Computed values

LaGd3Cd12 (P-6m2)
functional: r²SCAN
formation energy: -0.30 eV atom⁻¹

MgGeSbAs (I212121)
functional: LAK
remark: doubtful: it includes the strain energy of another functional's geometry
formation energy: -0.20 eV atom⁻¹

Ru2PtNiAl4 (R-3m, no. 166)
functional: r²SCAN
formation energy: -0.85 eV atom⁻¹

ZrSnTe10 (Amm2, no. 38)
functional: rev-vdW-DF2
formation energy: -0.19 eV atom⁻¹

AgSn (I4/m, no. 87)
functional: DFT-LDA
remark: doubtful: it includes the strain energy of another functional's geometry
formation energy: 0.07 eV atom⁻¹

Pt2ZnSi2 (C2/m, no. 12)
functional: r²SCAN
remark: doubtful: it includes the strain energy of another functional's geometry
formation energy: -0.54 eV atom⁻¹

Hg2Zn3S2Te3 (Imm2, no. 44)
functional: PET-OMat-S+D3(BJ) (machine-learned potential)
formation energy: -0.36 eV atom⁻¹

Hf7Ti5N16 (Pm)
functional: GGA-PBEsol
formation energy: -1.61 eV atom⁻¹

GdSeO3Cl (Pnma, no. 62)
functional: rMS-RPBEl
remark: doubtful: it includes the strain energy of another functional's geometry
formation energy: -1.87 eV atom⁻¹

SrMgAu5 (I-4m2, no. 119)
functional: PET-OMAD-S (machine-learned potential)
formation energy: -0.53 eV atom⁻¹

RbK2Tl3I6 (C2/m)
functional: TPSS
formation energy: -1.16 eV atom⁻¹

CaHfBr6 (Pmma, no. 51)
functional: rVV10
formation energy: -1.79 eV atom⁻¹

Ga8Al2AsPSb8 (Cm, no. 8)
functional: PET-OMat-S (machine-learned potential)
formation energy: -0.16 eV atom⁻¹

Mg2Hg2Pb3GeAs8 (C2, no. 5)
functional: r²SCAN
formation energy: -0.11 eV atom⁻¹

MnB2TiO6 (R-3, no. 148)
functional: GGA-PBEsol
formation energy: -2.43 eV atom⁻¹

Sr2CdSb2 (Cmc2_1, no. 36)
functional: HSE
formation energy: -0.97 eV atom⁻¹

In2Al3GaTe5Se (Cm, no. 8)
functional: r²SCAN+D3(BJ)
formation energy: -0.49 eV atom⁻¹

BaAgCrTe3 (P2_1/m, no. 11)
functional: WC
remark: doubtful: it includes the strain energy of another functional's geometry
formation energy: -0.69 eV atom⁻¹

HfTaMnAu9 (I4/mmm, no. 139)
functional: PET-OMat-S (machine-learned potential)
formation energy: -0.02 eV atom⁻¹

Ba6SrCa5Mg4 (C2/m)
functional: r²SCAN
formation energy: -0.01 eV atom⁻¹

Ru3CuAl4 (P4/mmm, no. 123)
functional: PET-MAD-S 1.6 (machine-learned potential)
formation energy: -0.68 eV atom⁻¹

Zn5S3Se2 (Imm2)
functional: r²SCAN
formation energy: -0.92 eV atom⁻¹

Mn7AsP3 (P-6m2)
functional: r²SCAN
formation energy: -0.41 eV atom⁻¹

H3CdSI3 (P1, no. 1), two-dimensional (2D) nanosheet, 1 layer
functional: r²SCAN+rVV10
remark: doubtful: it includes the strain energy of another functional's geometry
formation energy: -0.43 eV atom⁻¹